DFT results

Compound, System, Theory, Remark, d_O–O [Å], Highest harmonic wavenumber of the defect with the host atoms frozen [1/cm], Average partial charge of that oxygen from Bader analysis [e]
an interstitial O2 molecule in amorphous In-Ga-Zn oxide (In:Ga:Zn = 1:4:1), "charge 0, as a triplet O2 molecule, with O bonded to no metal, and O bonded to In at 2.50 Å", r²SCAN, a learned potential made the glass, 1.212, 1520, -0.09